Relaxed structures from a DFT study of In on Si's site at the Frank partial of vacancy type in Si (Fd-3m)

They can include metastable forms and reference structures, such as a clean host or a free molecule. Learned potentials proposed many of the starting structures, and made any amorphous part.

The defect in the dipole's cell (InSi615, charge +1), relaxed in r2SCAN:
616
Lattice="21.269 -20.057 -2.2998 19.0102 20.057 1.6686 0 0 15.3992" pbc="T T T"
Si 31.859 -7.061 -0.555
Si 34.041 -6.07 -0.575
Si 34.055 -3.682 -0.59
Si 29.573 -3.214 -0.566
Si 36.282 -2.795 -0.608
Si 22.997 -13.387 -0.359
Si 23.026 -11.037 -0.365
Si 29.715 -10.602 -0.447
Si 25.255 -10.171 -0.395
Si 25.282 -7.816 -0.395
Si 20.744 -7.295 -0.36
Si 27.472 -6.826 -0.433
Si 20.738 -4.987 -0.358
Si 27.489 -4.46 -0.414
Si 22.943 -4.213 -0.369
Si 18.603 -1.135 -0.376
Si 18.438 -17.275 -0.33
Si 20.711 -16.523 -0.341
Si 20.741 -14.173 -0.337
Si 16.188 -13.316 -0.297
Si 16.202 -10.953 -0.292
Si 18.485 -10.337 -0.328
Si 18.502 -8.018 -0.338
Si 14.022 -6.875 -0.293
Si 14.038 -4.542 -0.331
Si 16.345 -4.167 -0.348
Si 22.796 -1.931 -0.318
Si 24.917 -1.107 -0.261
Si 11.762 -9.702 -0.19
Si 11.731 -7.316 -0.161
Si 24.907 1.158 -0.164
Si 7.357 -6.046 -0.082
Si 7.391 -3.63 -0.041
Si 9.661 -2.883 -0.047
Si 2.816 -0.38 0.046
Si 27.204 1.389 0.026
Si 7.311 0.441 0.131
Si 9.548 -0.347 0.242
Si 30.742 0.362 1.112
Si 32.979 -0.444 1.232
Si 30.745 -3.926 1.349
Si 32.917 -2.883 1.324
Si 13.181 -1.365 1.271
Si 39.71 -0.381 1.318
Si 37.467 0.397 1.304
Si 30.728 -6.348 1.383
Si 15.459 -1.137 1.426
Si 30.62 2.93 1.365
Si 32.893 3.66 1.375
Si 32.922 6.084 1.413
Si 26.37 -13.26 1.538
Si 26.398 -10.886 1.526
Si 28.579 -9.89 1.486
Si 28.616 -7.504 1.482
Si 24.125 -7.142 1.537
Si 26.313 -3.864 1.534
Si 19.628 -1.92 1.549
Si 15.437 1.128 1.524
Si 28.55 7.389 1.502
Si 28.52 9.769 1.527
Si 21.86 -17.286 1.583
Si 24.119 -16.489 1.572
Si 17.318 -14.122 1.62
Si 24.141 -14.127 1.563
Si 19.596 -13.422 1.593
Si 19.623 -11.083 1.592
Si 21.878 -10.317 1.564
Si 15.111 -10.091 1.641
Si 21.898 -7.985 1.562
Si 15.109 -7.746 1.626
Si 17.4 -7.24 1.59
Si 17.422 -4.942 1.577
Si 24.124 -4.815 1.55
Si 19.643 -4.226 1.569
Si 12.967 -3.652 1.592
Si 21.776 -1.149 1.603
Si 17.545 1.951 1.595
Si 26.251 4.58 1.649
Si 26.266 6.916 1.614
Si 21.8 10.363 1.65
Si 24.081 10.986 1.617
Si 24.094 13.347 1.627
Si 12.836 -10.64 1.715
Si 26.097 -1.569 1.682
Si 21.734 1.153 1.656
Si 23.885 1.918 1.744
Si 17.362 4.229 1.674
Si 23.951 4.193 1.652
Si 12.776 4.419 1.737
Si 19.561 5.009 1.663
Si 19.549 7.315 1.673
Si 14.993 7.804 1.713
Si 21.786 8.044 1.652
Si 15.025 10.163 1.717
Si 17.251 11.041 1.687
Si 17.28 13.394 1.687
Si 19.535 14.188 1.666
Si 19.562 16.538 1.674
Si 21.835 17.293 1.664
Si 8.412 -6.985 1.828
Si 10.658 -6.362 1.789
Si 10.662 -3.945 1.836
Si 12.804 6.796 1.753
Si 10.565 10.591 1.767
Si 3.975 -3.549 1.914
Si 6.246 -2.797 1.9
Si 3.993 2.801 1.947
Si 10.694 3.145 1.931
Si 6.229 3.66 1.936
Si 6.24 6.053 1.91
Si 8.419 7.051 1.876
Si 6.194 -0.386 2.03
Si 27.706 0.145 2.03
Si 3.955 0.409 1.984
Si 10.567 0.681 2.223
Si 29.72 -0.679 2.973
Si 12.61 -0.116 3.14
Si 36.284 -2.791 3.239
Si 36.322 -0.397 3.211
Si 34.086 0.404 3.175
Si 31.868 -7.07 3.304
Si 34.041 -6.057 3.27
Si 34.052 -3.661 3.252
Si 29.592 -3.151 3.25
Si 34.03 2.821 3.285
Si 36.3 3.57 3.271
Si 29.621 3.982 3.339
Si 29.717 -10.604 3.405
Si 27.48 -6.802 3.415
Si 27.511 -4.423 3.432
Si 16.46 -1.9 3.367
Si 14.229 1.584 3.444
Si 29.623 6.406 3.388
Si 31.869 7.026 3.355
Si 18.436 -17.276 3.522
Si 20.71 -16.523 3.51
Si 20.74 -14.173 3.513
Si 22.997 -13.385 3.491
Si 23.027 -11.034 3.485
Si 18.481 -10.341 3.522
Si 25.257 -10.163 3.455
Si 18.497 -8.023 3.512
Si 25.29 -7.805 3.454
Si 20.736 -7.3 3.49
Si 20.729 -4.993 3.492
Si 14.037 -4.544 3.517
Si 16.344 -4.169 3.5
Si 22.929 -4.218 3.482
Si 22.764 -1.938 3.538
Si 18.605 -1.136 3.463
Si 18.559 1.164 3.517
Si 25.175 7.781 3.543
Si 25.171 10.125 3.534
Si 27.443 10.687 3.467
Si 16.184 -13.321 3.553
Si 16.198 -10.958 3.558
Si 14.02 -6.878 3.556
Si 24.871 -1.109 3.598
Si 20.704 1.938 3.57
Si 27.318 3.687 3.577
Si 13.978 3.868 3.636
Si 20.655 4.244 3.583
Si 16.166 4.82 3.61
Si 22.87 4.966 3.576
Si 16.162 7.146 3.629
Si 22.888 7.264 3.572
Si 18.387 7.996 3.603
Si 18.404 10.329 3.607
Si 20.656 11.102 3.58
Si 13.913 13.25 3.645
Si 20.682 13.44 3.585
Si 16.137 14.132 3.617
Si 22.958 14.146 3.56
Si 16.158 16.496 3.615
Si 18.414 17.299 3.604
Si 11.76 -9.711 3.657
Si 11.729 -7.322 3.687
Si 24.84 1.157 3.71
Si 11.668 7.488 3.69
Si 11.704 9.877 3.687
Si 13.885 10.876 3.65
Si 7.356 -6.042 3.766
Si 7.39 -3.627 3.808
Si 9.661 -2.882 3.803
Si 9.549 3.891 3.85
Si 9.561 6.32 3.8
Si 2.82 -0.381 3.9
Si 0.573 0.394 3.882
Si 27.113 1.397 3.888
Si 7.365 2.876 3.864
Si 7.311 0.441 3.981
Si 9.549 -0.347 4.092
Si 30.746 0.368 4.924
Si 13.187 -1.365 5.12
Si 32.973 -0.431 5.073
Si 30.724 -6.33 5.223
Si 30.738 -3.898 5.178
Si 32.915 -2.871 5.171
Si 39.698 -0.38 5.166
Si 37.449 0.396 5.151
Si 30.619 2.91 5.22
Si 32.887 3.657 5.226
Si 28.578 -9.885 5.333
Si 28.616 -7.496 5.327
Si 15.467 -1.137 5.275
Si 32.919 6.078 5.264
Si 28.551 7.36 5.337
Si 21.857 -17.287 5.433
Si 24.117 -16.49 5.422
Si 24.141 -14.127 5.412
Si 19.593 -13.424 5.442
Si 26.369 -13.259 5.387
Si 19.622 -11.085 5.441
Si 26.398 -10.883 5.374
Si 21.876 -10.318 5.413
Si 21.896 -7.986 5.41
Si 17.396 -7.243 5.439
Si 24.122 -7.142 5.384
Si 17.417 -4.945 5.427
Si 24.121 -4.815 5.397
Si 19.635 -4.228 5.419
Si 26.308 -3.863 5.375
Si 12.968 -3.652 5.441
Si 19.606 -1.923 5.401
Si 15.442 1.128 5.371
Si 17.552 1.949 5.441
Si 28.52 9.75 5.369
Si 17.315 -14.124 5.47
Si 15.108 -10.094 5.49
Si 15.106 -7.749 5.475
Si 26.067 -1.573 5.532
Si 21.746 -1.147 5.455
Si 21.691 1.152 5.514
Si 17.362 4.227 5.523
Si 23.944 4.195 5.503
Si 26.248 4.58 5.497
Si 19.561 5.006 5.513
Si 26.262 6.913 5.463
Si 19.549 7.313 5.522
Si 21.786 8.043 5.501
Si 21.8 10.361 5.499
Si 17.253 11.04 5.538
Si 24.079 10.986 5.466
Si 24.093 13.348 5.476
Si 17.282 13.393 5.538
Si 19.536 14.187 5.516
Si 19.563 16.537 5.526
Si 21.836 17.293 5.515
Si 12.833 -10.643 5.565
Si 10.659 -6.363 5.636
Si 23.828 1.925 5.605
Si 12.777 4.416 5.586
Si 12.805 6.793 5.602
Si 14.995 7.801 5.564
Si 15.027 10.16 5.568
Si 10.569 10.585 5.622
Si 8.412 -6.984 5.672
Si 10.663 -3.945 5.685
Si 8.42 7.05 5.728
Si 3.975 -3.549 5.765
Si 6.246 -2.798 5.752
Si 3.955 0.409 5.837
Si 3.993 2.801 5.797
Si 10.695 3.144 5.781
Si 6.23 3.659 5.786
Si 6.241 6.052 5.76
Si 6.195 -0.387 5.883
Si 27.677 0.131 5.859
Si 10.57 0.68 6.073
Si 29.714 -0.671 6.763
Si 12.615 -0.117 6.988
Si 34.067 0.403 7.034
Si 31.87 -7.073 7.139
Si 34.04 -6.055 7.117
Si 34.047 -3.658 7.099
Si 29.59 -3.144 7.088
Si 36.279 -2.79 7.089
Si 36.306 -0.396 7.065
Si 34.023 2.819 7.139
Si 36.294 3.568 7.122
Si 29.717 -10.605 7.25
Si 16.46 -1.899 7.223
Si 29.618 3.977 7.189
Si 29.619 6.402 7.236
Si 31.865 7.024 7.204
Si 22.996 -13.386 7.34
Si 23.027 -11.034 7.333
Si 25.256 -10.163 7.303
Si 25.29 -7.804 7.3
Si 20.734 -7.302 7.338
Si 27.479 -6.799 7.261
Si 20.725 -4.996 7.341
Si 27.509 -4.419 7.272
Si 22.924 -4.221 7.328
Si 18.605 -1.135 7.324
Si 14.235 1.584 7.293
Si 27.442 10.688 7.305
Si 18.429 -17.275 7.374
Si 20.706 -16.524 7.361
Si 20.739 -14.174 7.362
Si 16.18 -13.321 7.403
Si 16.197 -10.958 7.408
Si 18.479 -10.343 7.371
Si 18.495 -8.024 7.361
Si 14.021 -6.876 7.405
Si 14.038 -4.542 7.367
Si 16.344 -4.168 7.352
Si 22.733 -1.943 7.386
Si 24.833 -1.113 7.435
Si 18.546 1.165 7.376
Si 20.687 1.939 7.435
Si 27.314 3.684 7.422
Si 20.653 4.244 7.435
Si 22.868 4.968 7.428
Si 22.887 7.266 7.423
Si 25.174 7.782 7.392
Si 25.171 10.126 7.382
Si 20.657 11.101 7.43
Si 20.682 13.44 7.436
Si 22.958 14.145 7.411
Si 11.76 -9.704 7.505
Si 11.73 -7.318 7.536
Si 24.811 1.153 7.547
Si 13.979 3.867 7.487
Si 16.168 4.817 7.46
Si 16.163 7.143 7.48
Si 11.67 7.482 7.54
Si 18.388 7.995 7.454
Si 11.71 9.869 7.536
Si 18.405 10.328 7.457
Si 13.885 10.879 7.498
Si 13.913 13.256 7.491
Si 16.137 14.134 7.466
Si 16.156 16.498 7.464
Si 18.413 17.3 7.454
Si 7.358 -6.046 7.616
Si 9.562 6.317 7.65
Si 7.391 -3.63 7.658
Si 9.662 -2.883 7.652
Si 0.56 0.394 7.732
Si 27.08 1.395 7.711
Si 7.366 2.875 7.714
Si 9.549 3.889 7.7
Si 2.812 -0.381 7.751
Si 7.314 0.441 7.831
Si 9.551 -0.348 7.942
Si 30.684 0.347 8.745
Si 32.929 -0.437 8.928
Si 30.739 -3.926 9.006
Si 32.905 -2.878 9.021
Si 13.184 -1.365 8.971
Si 39.686 -0.381 9.021
Si 37.43 0.397 9.005
Si 30.728 -6.347 9.059
Si 15.463 -1.137 9.128
Si 30.604 2.914 9.079
Si 32.876 3.655 9.078
Si 32.915 6.078 9.115
Si 26.369 -13.26 9.235
Si 26.397 -10.886 9.221
Si 28.578 -9.89 9.179
Si 28.617 -7.503 9.169
Si 24.121 -7.145 9.231
Si 24.118 -4.818 9.242
Si 26.303 -3.866 9.215
Si 15.438 1.128 9.227
Si 28.545 7.39 9.17
Si 28.516 9.768 9.21
Si 21.858 -17.287 9.281
Si 24.118 -16.49 9.271
Si 17.314 -14.123 9.319
Si 24.14 -14.128 9.261
Si 19.593 -13.425 9.291
Si 19.622 -11.085 9.29
Si 21.876 -10.319 9.262
Si 15.114 -10.084 9.339
Si 21.895 -7.987 9.258
Si 15.11 -7.741 9.324
Si 17.401 -7.238 9.289
Si 17.421 -4.941 9.277
Si 19.641 -4.225 9.271
Si 12.968 -3.652 9.291
Si 19.615 -1.92 9.261
Si 21.759 -1.147 9.32
Si 17.547 1.949 9.301
Si 26.247 4.582 9.343
Si 26.263 6.918 9.31
Si 21.8 10.362 9.35
Si 24.081 10.986 9.316
Si 24.094 13.347 9.326
Si 12.839 -10.629 9.412
Si 26.028 -1.58 9.36
Si 21.699 1.153 9.37
Si 17.362 4.227 9.376
Si 23.946 4.195 9.353
Si 12.777 4.416 9.437
Si 19.561 5.007 9.365
Si 19.55 7.314 9.374
Si 14.995 7.802 9.412
Si 21.787 8.044 9.353
Si 15.026 10.161 9.416
Si 17.252 11.041 9.388
Si 17.28 13.394 9.388
Si 19.535 14.188 9.366
Si 19.561 16.538 9.376
Si 21.834 17.293 9.366
Si 8.413 -6.986 9.524
Si 10.659 -6.363 9.487
Si 10.663 -3.945 9.536
Si 23.838 1.924 9.462
Si 12.805 6.794 9.454
Si 10.57 10.583 9.463
Si 3.975 -3.55 9.614
Si 6.246 -2.799 9.601
Si 3.993 2.801 9.646
Si 10.695 3.144 9.631
Si 6.23 3.659 9.635
Si 6.241 6.052 9.608
Si 8.42 7.05 9.575
Si 6.195 -0.387 9.73
Si 27.63 0.122 9.665
Si 3.955 0.408 9.684
Si 10.568 0.68 9.923
Si 29.612 -0.772 10.523
Si 12.61 -0.118 10.84
Si 34.045 -3.672 10.943
Si 29.571 -3.194 10.902
Si 36.272 -2.792 10.94
Si 36.277 -0.398 10.921
Si 34.011 0.398 10.902
Si 31.858 -7.06 10.996
Si 34.036 -6.063 10.965
Si 34.006 2.826 10.998
Si 36.286 3.566 10.974
Si 29.611 4.068 11.019
Si 29.715 -10.602 11.1
Si 25.285 -7.813 11.147
Si 27.474 -6.819 11.104
Si 27.5 -4.449 11.11
Si 16.458 -1.899 11.074
Si 14.228 1.583 11.147
Si 29.61 6.46 11.068
Si 31.868 7.042 11.052
Si 18.433 -17.277 11.22
Si 20.708 -16.525 11.209
Si 20.738 -14.175 11.212
Si 22.995 -13.388 11.189
Si 23.026 -11.037 11.183
Si 18.492 -10.328 11.221
Si 25.254 -10.17 11.152
Si 18.504 -8.012 11.211
Si 20.744 -7.294 11.189
Si 20.734 -4.988 11.192
Si 14.038 -4.542 11.218
Si 16.345 -4.168 11.202
Si 22.938 -4.216 11.181
Si 22.767 -1.937 11.249
Si 18.602 -1.135 11.177
Si 18.553 1.165 11.231
Si 25.177 7.782 11.243
Si 25.172 10.126 11.233
Si 27.444 10.686 11.16
Si 16.203 -13.292 11.252
Si 16.212 -10.936 11.257
Si 14.022 -6.875 11.256
Si 24.878 -1.106 11.31
Si 20.696 1.939 11.291
Si 27.323 3.703 11.271
Si 13.978 3.868 11.338
Si 20.655 4.245 11.286
Si 16.166 4.819 11.311
Si 22.871 4.968 11.279
Si 16.162 7.146 11.33
Si 22.889 7.267 11.274
Si 18.387 7.996 11.304
Si 18.404 10.329 11.307
Si 13.884 10.878 11.346
Si 20.657 11.101 11.28
Si 13.91 13.254 11.338
Si 20.682 13.44 11.286
Si 16.133 14.135 11.317
Si 22.958 14.145 11.26
Si 16.152 16.499 11.314
Si 18.409 17.3 11.304
Si 11.762 -9.703 11.357
Si 11.731 -7.317 11.387
Si 24.845 1.163 11.405
Si 11.668 7.488 11.39
Si 11.704 9.877 11.387
Si 7.358 -6.046 11.466
Si 7.391 -3.63 11.508
Si 9.662 -2.883 11.503
Si 9.549 3.891 11.549
Si 9.561 6.32 11.499
Si 2.816 -0.381 11.597
Si 0.564 0.393 11.578
Si 27.124 1.404 11.55
Si 7.366 2.875 11.563
Si 7.312 0.441 11.68
Si 9.549 -0.347 11.791
In 30.597 0.524 12.547
Si 13.182 -1.365 12.822
Si 37.437 0.395 12.846
Si 30.711 -6.325 12.922
Si 30.716 -3.888 12.867
Si 32.924 -2.916 12.883
Si 33.012 -0.519 12.852
Si 39.692 -0.381 12.862
Si 30.602 3.146 12.941
Si 32.897 3.726 12.932
Si 28.577 -9.889 13.031
Si 28.61 -7.501 13.024
Si 15.461 -1.137 12.978
Si 32.944 6.125 12.965
Si 28.551 7.384 13.038
Si 21.859 -17.287 13.13
Si 24.118 -16.49 13.121
Si 24.14 -14.128 13.111
Si 19.597 -13.421 13.143
Si 26.369 -13.26 13.086
Si 19.625 -11.081 13.141
Si 26.396 -10.885 13.073
Si 21.88 -10.317 13.113
Si 21.9 -7.985 13.109
Si 17.403 -7.236 13.14
Si 24.129 -7.145 13.083
Si 17.423 -4.939 13.128
Si 24.128 -4.818 13.096
Si 19.644 -4.224 13.121
Si 26.328 -3.881 13.067
Si 12.968 -3.652 13.142
Si 19.618 -1.919 13.109
Si 15.437 1.128 13.076
Si 28.52 9.765 13.069
Si 17.32 -14.118 13.168
Si 15.117 -10.082 13.191
Si 15.112 -7.739 13.176
Si 26.124 -1.589 13.213
Si 21.764 -1.147 13.168
Si 21.719 1.154 13.222
Si 17.546 1.951 13.15
Si 17.362 4.229 13.226
Si 23.951 4.2 13.204
Si 26.253 4.583 13.197
Si 19.561 5.008 13.215
Si 26.267 6.918 13.164
Si 19.55 7.315 13.224
Si 21.787 8.044 13.202
Si 21.801 10.362 13.2
Si 17.251 11.042 13.237
Si 24.081 10.985 13.166
Si 24.094 13.347 13.176
Si 17.28 13.394 13.237
Si 19.534 14.187 13.216
Si 19.561 16.537 13.224
Si 21.834 17.293 13.215
Si 12.842 -10.624 13.267
Si 10.659 -6.362 13.338
Si 23.863 1.929 13.317
Si 12.775 4.419 13.287
Si 12.804 6.796 13.302
Si 14.993 7.804 13.262
Si 15.025 10.163 13.266
Si 10.564 10.592 13.319
Si 8.413 -6.986 13.376
Si 10.663 -3.945 13.386
Si 8.419 7.051 13.425
Si 3.975 -3.549 13.463
Si 6.246 -2.799 13.45
Si 27.768 0.124 13.524
Si 3.956 0.409 13.532
Si 3.993 2.801 13.496
Si 10.693 3.145 13.481
Si 6.23 3.659 13.485
Si 6.24 6.053 13.458
Si 6.195 -0.387 13.58
Si 10.566 0.681 13.772
Si 29.667 -0.806 14.694
Si 12.608 -0.117 14.689
Si 34.097 0.402 14.739
Si 36.332 -0.401 14.777
Si 34.024 2.828 14.826
Si 36.297 3.572 14.82
Si 16.459 -1.899 14.922
Si 29.617 4.073 14.92
Si 31.876 7.048 14.908
Si 14.227 1.584 14.995
Si 29.62 6.464 14.958
Si 27.444 10.686 15.014
Si 18.556 1.165 15.077
Si 20.7 1.939 15.135
Si 27.327 3.699 15.126
Si 20.657 4.245 15.135
Si 22.872 4.969 15.129
Si 22.889 7.267 15.124
Si 25.177 7.782 15.094
Si 25.173 10.126 15.084
Si 20.656 11.101 15.13
Si 20.682 13.44 15.135
Si 22.958 14.145 15.11
Si 13.977 3.869 15.186
Si 16.165 4.82 15.16
Si 16.161 7.147 15.179
Si 11.667 7.488 15.24
Si 18.386 7.997 15.153
Si 11.704 9.877 15.236
Si 18.404 10.329 15.156
Si 13.883 10.879 15.197
Si 13.909 13.255 15.189
Si 16.134 14.134 15.165
Si 16.153 16.498 15.162
Si 18.41 17.299 15.152
Si 9.56 6.321 15.349
Si 0.566 0.394 15.425
Si 7.365 2.876 15.413
Si 9.548 3.891 15.399
